{"compound": "sodium lithium palladium hydride NaLiPdH6", "space_group": "#216", "method": "r²SCAN+rVV10", "bulk modulus K [GPa]": 31}
{"compound": "HgZn3Sb8", "space_group": "P21", "method": "r²SCAN+rVV10", "heat of formation [eV/atom]": -0.01}
{"compound": "Nb2Ti2PbBa2TlO12 (102) surface", "space_group": "#115", "method": "r²SCAN", "surface energy γ [J/m²]": 1.04}
{"compound": "titanium ruthenium oxide Ti2RuO6", "space_group": "#136", "method": "r²SCAN", "bulk modulus K [GPa]": 242}